DFT results

Conduction electrons in BaWO4-II was studied in r2SCAN+SOC (remark: The electrons are so heavy that they may hop rather than move in bands, which the calculation assumes), where its largest ratio of power factor to scattering time at 600 K equals 3.8 ×10¹⁰ W/(m K² s) and its largest ratio of power factor to scattering time at 900 K equals 3.5 ×10¹⁰ W/(m K² s).
Within r2SCAN+SOC, conduction electrons in TaVO5 (tantalum vanadium oxide) in P21/c is found to have a largest ratio of power factor to scattering time at 300 K of 4.6 ×10¹⁰ W/(m K² s).
Mobile holes (h⁺) in Ge2Sb2S5 in P-3m1 was studied in r2SCAN+SOC (remark: The undoped crystal's own electrons and holes change the coefficient by 10 μV/K or more up to 10²⁰ per cm³ at 300 K, up to 10²⁰ at 600 K and up to 10²¹ at 900 K, and the second set's often at heavier doping and lower temperature too. Those values, of which some even have their sign reversed, hang on the overlap, and on giving electrons and holes the same relaxation time. r2SCAN can close a real gap. HSE06 gives these bands a gap of 0.07 eV), where its largest ratio of power factor to scattering time at 300 K equals 1.1 ×10¹⁰ W/(m K² s) and its largest ratio of power factor to scattering time at 900 K equals 6.0 ×10¹⁰ W/(m K² s).
Conduction electrons in Hg2GeSiAs4 in I-4 was studied in HSE06+SOC, where its maximum power factor per unit relaxation time (PF/τ) for Seebeck magnitudes ≥ 100 μV/K at 600 K equals 1.4 ×10¹⁰ W/(m K² s) and its maximum power factor per unit relaxation time (PF/τ) for Seebeck magnitudes ≥ 100 μV/K at 900 K equals 2.7 ×10¹⁰ W/(m K² s).
Within r2SCAN+SOC, conduction electrons in W2MoSe4S2 in P3m1 (remark: The undoped crystal's own electrons and holes change the coefficient by 10 μV/K or more up to 10¹⁸ per cm³ at 600 K and up to 10¹⁹ at 900 K, and the second set's often at heavier doping and lower temperature too. Those values hang on the gap, and on giving electrons and holes the same relaxation time. r2SCAN usually makes a gap too narrow. HSE06 gives these bands a gap of 0.84 eV) is found to have a maximum power factor per unit relaxation time (PF/τ) for Seebeck magnitudes ≥ 100 μV/K at 300 K of 5.5 ×10¹⁰ W/(m K² s), a maximum power factor per unit relaxation time (PF/τ) for Seebeck magnitudes ≥ 100 μV/K at 600 K of 11 ×10¹⁰ W/(m K² s) and a maximum power factor per unit relaxation time (PF/τ) for Seebeck magnitudes ≥ 100 μV/K at 900 K of 19 ×10¹⁰ W/(m K² s).
Within r2SCAN+SOC, conduction electrons in C7H2Ag2O6 in C2/c (remark: The electrons are so heavy that they may hop rather than move in bands, which the calculation assumes) is found to have a largest ratio of power factor to scattering time at 900 K of 9.7 ×10¹⁰ W/(m K² s).
Within HSE06+SOC, holes in SrPd3O4 in Pm-3n is found to have a largest ratio of power factor to scattering time at 300 K of 23 ×10¹⁰ W/(m K² s), a largest ratio of power factor to scattering time at 600 K of 57 ×10¹⁰ W/(m K² s) and a largest ratio of power factor to scattering time at 900 K of 82 ×10¹⁰ W/(m K² s).
Mobile holes (h⁺) in BaGe4O9 in P321 was studied in HSE06+SOC, where its largest ratio of power factor to scattering time at 300 K equals 19 ×10¹⁰ W/(m K² s), its largest ratio of power factor to scattering time at 600 K equals 19 ×10¹⁰ W/(m K² s) and its largest ratio of power factor to scattering time at 900 K equals 17 ×10¹⁰ W/(m K² s).
Conduction electrons in Ru2Ge3 (ruthenium germanide) in Pbcn was studied in HSE06, where its largest ratio of power factor to scattering time at 300 K equals 12 ×10¹⁰ W/(m K² s) and its largest ratio of power factor to scattering time at 600 K equals 28 ×10¹⁰ W/(m K² s).
Mobile holes (h⁺) in CsAlF4·2H2O in C2/c was studied in HSE06+SOC (remark: The holes are so heavy that they may hop rather than move in bands, which the calculation assumes), where its largest ratio of power factor to scattering time at 300 K equals 5.4 ×10¹⁰ W/(m K² s), its largest ratio of power factor to scattering time at 600 K equals 5.7 ×10¹⁰ W/(m K² s) and its largest ratio of power factor to scattering time at 900 K equals 5.6 ×10¹⁰ W/(m K² s).
Mobile holes (h⁺) in triclinic Ca5(AsO4)3F apatite was studied in r2SCAN+SOC (remark: The holes are so heavy that they may hop rather than move in bands, which the calculation assumes), where its largest ratio of power factor to scattering time at 300 K equals 4.0 ×10¹⁰ W/(m K² s), its largest ratio of power factor to scattering time at 600 K equals 5.2 ×10¹⁰ W/(m K² s) and its largest ratio of power factor to scattering time at 900 K equals 5.1 ×10¹⁰ W/(m K² s).
Within r2SCAN+SOC, mobile holes (h⁺) in SrCaLaBiO6 in Pc (remark: The holes are so heavy that they may hop rather than move in bands, which the calculation assumes) is found to have a largest ratio of power factor to scattering time at 900 K of 15 ×10¹⁰ W/(m K² s).
Conduction electrons in WMoSeS3 in P3m1 was studied in HSE06+SOC, where its maximum power factor per unit relaxation time (PF/τ) for Seebeck magnitudes ≥ 100 μV/K at 300 K equals 4.4 ×10¹⁰ W/(m K² s) and its maximum power factor per unit relaxation time (PF/τ) for Seebeck magnitudes ≥ 100 μV/K at 600 K equals 8.7 ×10¹⁰ W/(m K² s).
Mobile holes (h⁺) in ordered Mg0.2Cd0.8S in R3m was studied in r2SCAN+SOC, where its largest ratio of power factor to scattering time at 600 K equals 23 ×10¹⁰ W/(m K² s) and its largest ratio of power factor to scattering time at 900 K equals 44 ×10¹⁰ W/(m K² s).
Mobile holes (h⁺) in CuGa3As2Se2 in P-4m2 was studied in r2SCAN+SOC (remark: The undoped crystal's own electrons and holes change the coefficient by 10 μV/K or more up to 10¹⁹ per cm³ at 600 K and up to 10²⁰ at 900 K, and the second set's often at heavier doping and lower temperature too. Those values, of which some even have their sign reversed, hang on the gap, and on giving electrons and holes the same relaxation time. r2SCAN usually makes a gap too narrow. HSE06 gives these bands a gap of 0.91 eV), where its maximum power factor per unit relaxation time (PF/τ) for Seebeck magnitudes ≥ 100 μV/K at 300 K equals 11 ×10¹⁰ W/(m K² s).
Within HSE06+SOC, electrons in LuN in Fm-3m is found to have a largest ratio of power factor to scattering time at 300 K of 8.8 ×10¹⁰ W/(m K² s), a largest ratio of power factor to scattering time at 600 K of 24 ×10¹⁰ W/(m K² s) and a largest ratio of power factor to scattering time at 900 K of 43 ×10¹⁰ W/(m K² s).